## clean 2×1-reconstructed Ge(001) surface, band of the wag of BH2 bonded to two Ge (one mode per cell) at the reacting site after the step BH3(g) → BH2* + H* (at the two atoms of one dimer (bare Ge and bare Ge)), 2.6 nm² cell
rev-vdW-DF2 results
remark: not checked against measurements; other bonds also changed, which the equation doesn't show; the product may have lower forms
out-of-plane IR intensity per cell: 0.4 km/mol